DFT results

1. YScCSe (P6₃mc, #186), V_Se (q = 0) defect, 32 atoms per supercell: HSE06 hybrid DFT near-Fermi-level density of states (DOS, window half-width ≈ 0.4 eV) 0.193 states/eV per atom
2. CaCu₆Sb₄ (P3, #143), V_Sb (q = 0) defect (7-fold site), 33 atoms per supercell: EV93 near-Fermi-level density of states (DOS, window half-width ≈ 0.4 eV) 0.327 states/eV per atom